Simulation summary

formula; system; method; remark; result
w-AlN; silicon–titanium defect pair (Si_Al–Ti_Al), charge +1, spin 1/2, about C1 symmetry, nucleus: Al with 4 N at 1.88 to 1.89 Å, 3.14 Å from the atom with the most spin; DFT-HSE06; -; "²⁷Al C_Q -1.79 MHz; EFG asymmetry (V_xx − V_yy)/V_zz 0.58; site spin magnetisation (Voronoi-cell integration) 0.003 electrons; integrated s spin density inside the atomic PAW sphere 0.001 electrons; p-orbital spin population in the atom's PAW sphere 0.001 electrons"
corundum (Al2O3); fluorine–hafnium defect pair (F_O–Hf_Al), charge +1, spin 1/2, about C1 symmetry, nucleus: Al with 5 O at 1.77 to 2.03 Å, 2.8 Å from the atom with the most spin; r2SCAN on HSE06 geometries; the sign means little, as η is near 1; ²⁷Al C_Q 5.93 MHz